InGa7Se7S [P3m1] was studied in PET-OMAD-S+D3(BJ) (machine-learned potential), where its C44 equals 12.35 GPa and its Poisson's ratio (Voigt–Reuss–Hill average) equals 0.265.